Computed values

| Crystal | Space group | Case | Method | Remark | Result |
|---|---|---|---|---|---|
| Bi1 F4 Fr2 H2 Na1 | I4/mmm | - | r2SCAN meta-GGA | - | atomic volume 19.9 Å3/atom |
| B5N2P2As | I-4m2 | at 7.5 GPa | PET-OMat-S (machine-learned potential) | without LO-TO splitting | ω$_{max}$(Γ) 944 cm⁻¹ |
| SnSi3 | Pmmn | - | r2SCAN meta-GGA | without LO-TO splitting | ω$_{max}$(Γ) 497 cm⁻¹ |
| ordered In$_{0.8}$Al$_{0.2}$Sb | I$\bar{4}$m2 | - | r²SCAN+D3(BJ)-ATM | - | computed lowest direct bandgap 0.367 eV |